Nb(110) slab, initially bare, with N surface coverage of 13.0 atoms per square nanometre, reaction NH3(g) → N(surface) + 3/2 H2(g), periodic surface cell, 0.92 nm² in area | RPBE//r²SCAN+rVV10 (remark: r2SCAN+rVV10 missed its lab check; a rebuilt layer, which a real surface needn't reach) | mean energy of reaction for building up this coverage from zero: -1.26 eV
zinc-blende CdTe (space group F-43m), Sb on Cd's site, net spin 1 μB at charge +2 and 0 μB at charge +1 | r2SCAN (remark: one charge would lose its carrier to a band; from an extrapolated curve; such barriers missed their lab check, and real ones can be far lower) | classical electron capture barrier at charge +2 from the configuration coordinate diagram: 1.17 eV
α-cristobalite SiO2(101) with 4.9 single silanols per nm², one impact of a neutral 50 eV Ar atom, incident along the normal, aimed at a point 0.1 Å from the highest Si atom, on a line that passes 0.87 Å from O at the top and 1.68 Å from H 0.1 Å above the top, slab at 0 K | r²SCAN molecular dynamics (remark: one trajectory, not a mean) | kinetic energy of the remaining atoms at the end of the simulation (304 fs): 7.59 eV | ΔPE at the last time step (304 fs): 16.98 eV | energy transferred to the surrounding solid, modelled by damping, over the full 304 fs trajectory: 21.98 eV
*Rh(CH2CHCH2)3 → *Rh(CH2CHCH2)2(CH2CHCH) + *H on Rh(211) predosed with hydrogen to 11.2 atoms nm⁻², slab area 1.78 × 10⁻¹⁴ cm² per cell | harmonic transition-state theory on RPBE//rev-vdW-DF2 (remark: any barrier to entering the layer is left out; only an estimate, as no saddle converged; may be too fast, as any rise to the separated fragments isn't counted) | log10 of the probability of reaction per impinging gas molecule at 300 °C, provided the layer does not block it: -11.5
4H-SiC (space group P63mc), (Sc_Si + S_C) complex, 4H polytype, charge +1, on the C site with 4 Si at 1.89 Å and the Si site with 4 C at 1.88 to 1.89 Å, atom: S with 3 Si at 2.17 Å and 1 Sc at 2.46 Å, part of the defect | HSE06 ΔSCF on r²SCAN geometries (remark: such values missed their lab check, which had only other elements) | S 2p core-level binding energy shift relative to substitutional S on the C site in charge state +2: -0.83 eV
a shorted capacitor of tetragonal (P4mm) PbZr0.5Ti0.5O3 (001) between Ni(001) electrodes, 16 cation planes thick, ending in (Zr,Ti)O2 below and PbO above, ordered alloy, fcc Ni strained to fit the film, single domain | RPBE on r²SCAN+rVV10 geometries (remark: not checked against measurements; an interface reacted; carriers spilled into the film in r2SCAN+rVV10, so barriers and fields reflect a pinned band edge, not the interface) | ΦBn(P↑) − ΦBn(P↓), averaged over both interfaces: 0.73 eV
adsorbed MoO2 on the Si-terminated (110) surface of Mo3Si at a preadsorbed Si coverage of 14.8 atoms nm⁻², slab area 1.35 × 10⁻¹⁴ cm² per cell | r²SCAN+rVV10//rev-vdW-DF2 (remark: the same calculation in rev-vdW-DF2 missed its lab check on clean surfaces; the surface itself rearranges; a ligand has nearly left the adsorbed molecule; the layer has a lower arrangement that the search missed) | binding energy to the surface (negative if bound): -5.46 eV | change in E_ads with respect to the pristine surface (positive = less strongly bound): 0.47 eV
CH2CHCH2* → CH2CCH2* + H* on the Ni-terminated δ-Ni2Si(100) surface (b < a < c setting) with 1.9 Cl/nm² preadsorbed, slab area 1.05 × 10⁻¹⁴ cm² per cell | rev-vdW-DF2 (remark: not checked against measurements; the layer rearranges into a higher form than its reference, and a lower one may exist) | reaction energy relative to isolated adsorbed species, without coadsorbate interactions: 1.00 eV
bilayer of GaSe-type Ga2SeTe (Te-Ga-Ga-Se from the bottom) on SnSe2 sliding from AbC AbbA to AbC BccB stacking, sites labeled bottom to top, uppercase for anions and lowercase for cations, strained to the same lattice parameter | rev-vdW-DF2 (remark: not checked against measurements) | unit-cell parameter: 3.892 Å
amorphous Ga-Zn oxide (Ga:Zn = 1:5), O atom (neighbours Ga at 1.84 Å (which has 4 O), Zn at 1.99 Å (5 O), Zn at 1.99 Å (4 O), Zn at 2.11 Å (5 O)), defect-free, quenched sample 3 | r²SCAN ΔSCF (remark: not checked against measurements; a learned potential made the glass) | core-electron binding energy shift ΔCEBE of O 1s from the O mean in the defect-free film: 0.24 eV
amorphous InGaZnO4 (cooled at 3 K/ps), O atom (bonded to 2 In and 1 Zn; 3.59 Å from the defect) at an O vacancy with one H 2.2 Å away (charge -1; as H on metal; the missing O was bonded to 1 In, 1 Ga and 2 Zn; the metals nearest to the vacant site are Ga at 1.7 Å, Zn at 1.8 Å, Zn at 2.3 Å, In at 2.4 Å and Zn at 2.9 Å) | r2SCAN (remark: such values missed their lab check; a learned potential made the glass; metals trap two of the electrons, and in HSE06 such forms are almost never as stable as charge +1) | ¹⁷O C_Q: 3.96 MHz | EFG asymmetry parameter η: 0.83
o-Hf0.5Zr0.5O2(100)/a-SiO2 heterostructure, O atom (bonded to 1 Si at 1.63 Å, 1 Hf at 2.09 Å and 1 Zr at 2.33 Å; 3.2 Å from the defect's centre; at the interface) at an O vacancy with added H (charge 0; spin moment 1 μB; 0.7 Å into the orthorhombic Hf0.5Zr0.5O2 from the interface) in a stack | r²SCAN ΔSCF on HSE06 geometries (remark: atoms' shifts narrowly missed their lab check; one small model of the interface; the alloy is an ordered stand-in; the mean of any spin-split line) | defect-induced shift in the O 1s binding energy of the same atom: -0.08 eV
gallium dangling bond back-bonded to three nitrogen atoms near the interface of SiO2 on polar Al0.25Ga0.75N faces, 0.6 Å into the Al0.25Ga0.75N from interface 1, the metal face, (0001), of Al0.25Ga0.75N against SiO2, total charge 0, reaction: among the atoms of Ga-H + HCl, a step that breaks Ga-O, Ga-H and Cl-H and forms Al-Cl and H-H | r²SCAN+rVV10 (remark: one path at one site in one model; an end point may not be fully relaxed; may include a change elsewhere in the stack; the path dips below its end; not checked against measurements) | final-state energy relative to the isolated neutral passivated site and gas-phase HCl: -0.86 eV
breakup of surface-bound CH3N into an adsorbed CH2N fragment and one hydrogen adatom on the scandium/silicon-terminated (010) face of ScSi (c the shortest axis, b the longest) | rev-vdW-DF2 (remark: this method missed its lab check) | activation energy from the adsorbed reactant: 0.71 eV
rock-salt MgO with 2 Al for Mg and 2 Li for Mg in 16 formula units, lowest arrangement found, stress-free, space group P4/mmm | r²SCAN+rVV10 (remark: not checked against measurements) | O weight at the valence band maximum (VBM): 0.97 | relative contribution of O orbitals to the CB edge: 0.50 | relative contribution of Mg orbitals to the CB edge: 0.34 | relative contribution of Al orbitals to the CB edge: 0.10 | relative contribution of Li orbitals to the CB edge: 0.07
amorphous In-Ga-Zn oxide (In:Ga:Zn = 2:3:1), In atom (bonded to 6 O; 2.48 Å from the defect) at interstitial H (charge +1; as a hydroxyl; nearest metals Ga at 2.4 Å, In at 2.5 Å, Ga at 2.5 Å, Ga at 2.8 Å and Ga at 3.0 Å) | r2SCAN (remark: such values missed their lab check, which had only other elements; a learned potential made the glass; includes a lasting rearrangement of the glass) | C_Q (e²qQ/h) of ¹¹⁵In: 204 MHz | EFG asymmetry parameter η: 0.35